First-principles data

Q: What does r2SCAN+rVV10+SOC give for CaYCuTe3 (P21/m)?
A: The harmonic average of the effective mass of holes over crystal directions is 0.444 mₑ.

Task: estimate the MS0 result for boron on the carbon site (B(C)) in CHf2Mg (R3m, No. 160) (1 in 7).
Answer: density of electronic states g(E) within roughly 0.4 eV on either side of the Fermi level 0.621 states/eV per atom

Task: estimate the HSE06 result for oxygen on the nitrogen site (O(N)) (next to 2 Hf, 2 Ta and 2 Zr) in HfN6Ta2Zr3 (Cm, No. 8) (1 in 18).
Answer: density of electronic states g(E) within roughly 0.4 eV on either side of the Fermi level 0.284 states/eV per atom

Q: What does r2SCAN give for the (10-10) surface plane of Au4CuMg2Sn (R-3m, No. 166) (6.6 Å film)?
A: The average nearest-neighbour interatomic distance is 2.687 Å, the slab thickness d between the centres of the outermost atoms is 5.436 Å and the shortest interatomic contact is 2.542 Å.

Q: What does HSE06 give for germanium on the bismuth site (Ge(Bi)) (site 2 of 2) in triclinic BiO4Ta (1 in 4)?
A: The length of lattice vector a is 5.516 Å, the b-axis length is 7.676 Å, the unit-cell edge length c is 7.876 Å, the average distance from the dopant site to its 7 nearest neighbors is 2.433 Å and the volume change per atom is -0.456 %.

Q: What does r2SCAN give for gallium on the silicon site (Ga(Si)) (next to 7 Hf, 1 Ni and 1 Si) in Hf3NiSi3 (C2/m, No. 12) (1 in 18)?
A: The substitutional energy is 0.68 eV.

Q: What does r2SCAN give for the (001) surface plane of In2IrO6 (Pnnm, No. 58) (8.7 Å film)?
A: The work function Φ is 5.03 eV.

Q: What does PBEsol give for Au8V (I4/mmm, No. 139) (remark: not the ground state)?
A: The K0 is 169 GPa.